Si(110) surface with all other surface sites capped by H, reaction SiH3* → SiH* + H2(g) (elimination from an adsorbed fragment; the group's H leaves with one of its own H atoms) at two bonded surface atoms (Ge-SiH3 and Ge-H), 1.25 nm² surface cell
functional: transition-state theory on r²SCAN+rVV10
remark: not checked against measurements
log10(k/s⁻¹) at 400 °C: -2.0
log10(k/s⁻¹) at 600 °C: 1.6
log10(k/s⁻¹) at 800 °C: 3.8
log10(k/s⁻¹) at 1000 °C: 5.4

(111) surface of silicon with one H atop every top-layer Si atom, etch step (*Si)3SiH + HF(g) + NH3(g) → (*Si)3SiF + H2(g) + NH3(g) (HF replacing H, with NH3 as the proton's relay), 1.15 nm² surface cell
functional: transition-state theory on HSE06-D3(BJ)//r²SCAN+rVV10
remark: r2SCAN+rVV10 missed its lab check on barriers
log10 k (k in s⁻¹) at 25 °C, starting from the adsorbed state: -2.9
log10 k (k in s⁻¹) at 250 °C, starting from the adsorbed state: 3.0
log10 k (k in s⁻¹) at 600 °C, starting from the adsorbed state: 6.1

amorphous SiO<sub>2</sub> with an OH coverage of 4.1 nm⁻², etch step (*O)2SiF2 + HF(g) + HF(g) → (*O)SiF3 + *OH + HF(g) (HF breaking the Si-O back bond, with a second HF as the proton's relay; once the site has reacted with 1 HF), initial bond lengths at one Si site: Si–F 1.57 and 1.57 Å, Si–O 1.61 and 1.61 Å, cell area 1.45 nm²
functional: transition-state theory on rev-vdW-DF2//r²SCAN+rVV10
remark: r2SCAN+rVV10 missed its lab check on barriers; one patch of a glass that a learned potential made; one site of one small amorphous model; the surface is metastable, as it has a lower form
log10 k (k in s⁻¹) at 25 °C, starting from the adsorbed state: -9.0
log10 k (k in s⁻¹) at 250 °C, starting from the adsorbed state: -0.2
log10 k (k in s⁻¹) at 600 °C, starting from the adsorbed state: 4.5